Crystal & Case & Theory & Remark & Initial-state O 1s core-level shift (CLS) from the mean O binding energy in the defect-free film [eV] & Initial-state oxygen 1s core-electron binding energy minus that of the same atom without the defect [eV] \\
\hline
amorphous InGaZnO4 (cooled at 270 K/ps) & O atom (bonded to 1 In and 2 Ga; to 2 In and 2 Ga without the defect; 3.28 Å from the defect) at interstitial H (charge -1; as a hydroxyl; nearest metals Zn at 2.4 Å, Ga at 2.4 Å, Ga at 2.5 Å, In at 2.7 Å and Zn at 2.7 Å) & DFT-r2SCAN & not checked against measurements; a learned potential made the glass; the structure isn't a minimum in HSE06; it may ionize in a larger cell; metals trap two of the electrons, and in HSE06 such forms are almost never as stable as charge +1; without the cell's charged background, about 0.2 eV higher per unit of positive charge; with the core hole its sign may differ & 0.17 & -0.05 \\